Calculated properties

a-InGaZnO<sub>4</sub> (cooling rate 3 K/ps), Ga atom (bonded to 5 O; to 4 O without the defect; 3.51 Å from the defect) at interstitial H (charge -1; as a hydroxyl; nearest metals Zn at 2.3 Å, Zn at 2.6 Å, Zn at 2.6 Å, In at 2.7 Å and Zn at 2.9 Å) by DFT-r2SCAN (remark: not checked against measurements; a learned potential made the glass; metals trap two of the electrons, and in HSE06 such forms are almost never as stable as charge +1; includes a lasting rearrangement of the glass; without the cell's charged background, about 0.2 eV higher per unit of positive charge; with the core hole its sign may differ) => initial-state contribution to the Ga 1s binding energy shift from the average over Ga atoms in the defect-free film 0.18 eV, initial-state chemical shift of the Ga 1s XPS binding energy from the same atom's defect-free value 0.21 eV
LiSrGe<sub>2</sub> (Pnma), r2SCAN structure, axes b < a < c by r2SCAN + SOC => average Fermi velocity 6.39 ×10⁵ m/s
c-Si, substitutional Sn atom (SnSi), neutral, 1e20 defects/cm³ by HSE06 (partly with r2SCAN force constants) + T-matrix and Boltzmann transport (remark: the same calculation in r2SCAN missed its lab check) => average phonon-defect relaxation rate 1/τ at 1 THz, mass mismatch only 0.32 ns⁻¹, average phonon-defect relaxation rate 1/τ at 1.5 THz, mass mismatch only 2.2 ns⁻¹, average phonon-defect relaxation rate 1/τ at 2 THz, mass mismatch only 12 ns⁻¹, average phonon-defect relaxation rate 1/τ at 3 THz, mass mismatch only 310 ns⁻¹, average phonon-defect relaxation rate 1/τ at 4 THz, mass mismatch only 89 ns⁻¹, average phonon-defect relaxation rate 1/τ at 6 THz, mass mismatch only 60 ns⁻¹
one Ni atom on free-standing monolayer 1H-MoS2 with two neighbouring empty S columns by HSE06+rVV10 on r2SCAN+rVV10 geometries (remark: not checked against measurements) => through-plane migration barrier across the sheet from the landing site 1.59 eV
bare TiN(100), reaction Ru(dmbd)(CO)3 → Ru(CO)3* + dmbd* (Ru(dmbd)(CO)3 = tricarbonyl(2,3-dimethylbutadiene)ruthenium), 1.16 nm² cell by rev-vdW-DF2//r2SCAN+rVV10 (remark: not checked against measurements) => energy of the adsorbed products relative to the separated reactants -2.17 eV
bare Ru(0001) versus 4H-SiC(0001), with one OH on each top Si atom, initial uptake of tricarbonyl(trimethylenemethane)ruthenium after the inhibitor aniline (100 Pa; a layer with a one-molecule gap in each cell wherever it stays), precursor at 10 Pa by transition-state theory on optB88-vdW//r2SCAN+rVV10 (no better than guessing on published processes) (remark: r2SCAN+rVV10 missed its lab check on sticking probabilities; first steps on ideal surfaces, not a film's selectivity; this approach missed its lab check on selectivity; uptake on Ru(0001) may be too high; uptake on hydroxylated SiC may be too high) => log₁₀ of the uptake-rate ratio of Ru(0001) to hydroxylated SiC at 150 °C 18.7, log₁₀ of the uptake-rate ratio of Ru(0001) to hydroxylated SiC at 250 °C 15.8, log₁₀ of the uptake-rate ratio of Ru(0001) to hydroxylated SiC at 350 °C 13.9
gas-phase dissociative ionization e⁻ + InMe2(AsH3) → InMe(AsH3)⁺ + CH3 + 2 e⁻ by ωB97M-V//ωB97X-D3(BJ) (remark: not checked against measurements) => thermochemical threshold at 0 K 8.10 eV
In-Ga-Zn oxide (amorphous, 3:1:2 metal atomic ratio), O atom (bonded to 3 In and 1 Ga; 3.95 Å from the defect) at an O vacancy holding one H (charge -1; as H on metal; the missing O was bonded to 2 In and 2 Zn; nearest metals In at 1.3 Å, In at 1.7 Å, In at 2.8 Å, Zn at 3.8 Å and Ga at 3.8 Å) by DFT-r2SCAN (remark: such values missed their lab check; a learned potential made the glass; metals trap two of the electrons, and in HSE06 such forms are almost never as stable as charge +1) => ¹⁷O quadrupole coupling constant (C_Q) -2.02 MHz, quadrupole asymmetry parameter η 0.84
a 4-atom Sn cluster on graphene, lowest form found, unreacted with the surface by DFT-PBEsol (remark: the same calculation in r2SCAN+rVV10 missed its lab check) => per-atom dissociation energy of the supported cluster into isolated adatoms 2.11 eV, energy to remove one atom from the cluster as an isolated adatom 3.50 eV, fragmentation energy into adsorbed clusters of 2 and 2 atoms 4.26 eV
c-In<sub>2</sub>O<sub>3</sub>, Ni substituting for In (NiIn), charge -1, spin 1, on the In site with 6 O at a mean 2.18 Å, about S6 symmetry, nucleus: O with 3 In at 2.11 to 2.19 Å and 1 Ni at 2.15 Å, 2.15 Å from the atom with the most spin, mean of 6 alike by r2SCAN on HSE06 geometries => electric quadrupole interaction constant eQV_zz/h of O-17 1.38 MHz, spin density integrated over the atom's Voronoi cell 0.044 electrons
gaseous SiH2(NiPr2), name: (diisopropylamido)dihydridosilicon by ωB97M-V without VV10//ωB97X-D3(BJ) (remark: not checked against measurements) => mean static electronic polarizability ⟨α⟩ 17.5 Å³
N2O adsorbed on fluorinated wurtzite ZnO(10-10), with 11.9 F per nm², coverage 0.75 per nm², intact by HSE06-D3//r2SCAN+rVV10 (remark: not checked against measurements; the surface is metastable, as it has a lower form) => E<sub>ad</sub> (negative values indicate attraction to the surface) -0.27 eV
In3AlAs4 (P-43m), Ta on In's site, an ordered alloy by r2SCAN+rVV10 with HSE06 band edges => highest stable defect charge state 2 e, lowest stable charge state 0.00 e
the reaction NH3* → NH2* + H* on Rh(111) precovered with 7.9 NH per nm², 1.01 nm² cell by harmonic transition-state theory on r2SCAN+rVV10//rev-vdW-DF2 (remark: the same calculation in rev-vdW-DF2 missed its lab check on clean surfaces' barriers; the layer rearranges into a higher form than its reference, and a lower one may exist; the slab's lower magnetic state isn't used) => log₁₀ of the forward rate constant k<sub>f</sub> (s⁻¹) at 200 °C 0.9, log₁₀ of the forward rate constant k<sub>f</sub> (s⁻¹) at 300 °C 2.6, log₁₀ of the forward rate constant k<sub>f</sub> (s⁻¹) at 400 °C 3.9, log10(k<sub>rev</sub>/s⁻¹) at 300 °C, per site at unit coverages 9.4, log10 of the reactive uptake coefficient at 300 °C, excluding site blocking by the layer -8.5
indium zinc oxide (amorphous, 1 In per 1 Zn), O atom (neighbours Zn at 1.92 Å (which has 4 O), In at 2.15 Å (5 O), In at 2.39 Å (6 O), In at 2.41 Å (6 O)), defect-free, quenched sample 4, 1 eV broadening, energy scale calibrated to ZnO's measured peak by LAK with a full core hole on r2SCAN geometries (remark: such values missed their lab check; a learned potential made the glass) => O K-edge absorption onset at a cross section of 0.25 Mb 531.12 eV, O K-edge XAS centroid (528–548 eV) 538.02 eV, location of the 1st of 3 maxima in the O K-edge absorption cross-section 533.3 eV, energy of the 2nd of 3 peaks in the O K-edge XANES 537.0 eV, oxygen K-edge NEXAFS peak position (3rd peak out of 3) 539.1 eV
SiF<sub>4</sub>* dissociation to SiF<sub>3</sub>* + F* over the hexagonal MoSi<sub>2</sub>(10-11) surface with Si termination by r2SCAN+rVV10//rev-vdW-DF2 (remark: the same calculation in rev-vdW-DF2 missed its lab check) => activation barrier relative to the adsorbed reactant 1.07 eV, transition-state energy relative to the gas-phase reactant 0.81 eV
Mn at the Σ7 (111) twist grain boundary in fcc Cu, 0.86 solute atoms per nm² by RPBE (remark: the same calculation in r2SCAN missed its lab check) => impurity segregation energy at its preferred segregation site, relative to its preferred site in bulk copper (negative if bound) -0.02 eV
cation–anion co-doped tetragonal ZrO<sub>2</sub> (P42/nmc) with Nb on 3.12% of cation sites and N on 1.56% of anion sites, stress-free, one quasi-random Zr31NbO63N cell by r2SCAN+rVV10 (remark: not checked against measurements) => bulk modulus (Voigt–Reuss–Hill average) 193 GPa, Hill-averaged shear modulus 74 GPa
(10-10) slab in vacuum with 6 cation layers cleaved from bulk wurtzite GaN (space group P6_3mc), 2×1 cell, with 2 NH3 taken up on each face per 33 Å² cell by LDA on r2SCAN+rVV10 geometries (remark: not checked against measurements; sensitive to the arrangement of H) => abs(E<sub>vac</sub>(top face) − E<sub>vac</sub>(bottom face)) 0.00 eV
substrate-free ZrO<sub>2</sub> film 8 cation layers thick, cut parallel to the (110) plane of the monoclinic P21/c crystal, with 3 HCl taken up on each face per 39 Å² cell by one-shot HSE06 on r2SCAN+rVV10 orbitals and geometries (remark: not checked against measurements; sensitive to the arrangement of H) => ionisation energy change ΔIE from the bare film (bulk band-edge reference, two-face average) 2.76 eV
aniline adsorbed on bare MgO(100), coverage 0.71 per nm², intact by RPBE-D3//r2SCAN+rVV10 => E<sub>ad</sub> (negative values indicate attraction to the surface) -1.02 eV
Sc<sub>3</sub>MgRu<sub>2</sub> (P4/mmm) by DFT-HSE06 (remark: not checked against measurements) => ρ₀λ product along a (constant mean free path approximation) 13.0 ×10⁻¹⁶ Ω m², resistivity–mean free path product for transport along c, constant-λ approximation 11.5 ×10⁻¹⁶ Ω m², directionally averaged resistivity–mean free path product, constant-λ approximation 12.5 ×10⁻¹⁶ Ω m²
Cl on As's site in free-standing monolayer arsenene (buckled honeycomb) by dielectric-dependent range-separated hybrid r2SCAN (remark: depends on the cell's size; the same atoms are lower as another defect; such values missed their lab check) => trap level E<sub>t</sub> − E<sub>v</sub> (0/+) 0.25 eV, trap depth E<sub>c</sub> − E<sub>t</sub> (0/+) 2.83 eV, defect level ε(+1/0) with respect to the vacuum level -6.04 eV
gas-phase ion-pair formation e⁻ + AlH2(tBu) → AlH2⁻ + tBu⁺ + e⁻ by B2GP-PLYP-D3(BJ)//ωB97X-D3(BJ) (remark: not checked against measurements) => thermochemical threshold at 0 K 8.65 eV